When Bi₂Hg₃Se₂Cl₈ in C2/m is calculated with DFT (r2SCAN), the static k value is 18.3. When delta-AlO(OH) in Pmn2₁ is calculated with DFT (r2SCAN), the static k value is 9.3. When the scandium zinc phosphide ScZn₃P₃ in R3m is calculated with DFT (r2SCAN), the static k value is 32.1. We ran r2SCAN+D4 on Zn₂(TeO₃)Cl₂ in P2₁/c and found that its static k value is 7.9. When AgLuTe2 in P-421m is calculated with DFT (r2SCAN), the static k value is 17.9. We ran DFT (r2SCAN) on tetragonal ZrOS in P4/nmm and found that its static k value is 21.8. We ran DFT (r2SCAN) on La3O3(BO3) in Cmc21 and found that its static k value is 18.0. When ordered Zr₀.₅Ti₀.₅S₃ in Pm is calculated with r2SCAN+rVV10, the static k value is 11.9. We ran DFT (r2SCAN) on the potassium technetium hydride K₂TcH₉ in P6̄2m and found that its static k value is 7.5. When the bismuth oxide Bi₁₃O₂₀ in R3 is calculated with r2SCAN+rVV10, the static k value is 38.6. When UO₂(SO₄) in I4̄3d is calculated with DFT (r2SCAN), the static k value is 6.9. When the sodium lithium sulfide NaLiS in P6₃/mmc is calculated with r2SCAN+rVV10, the static k value is 18.5.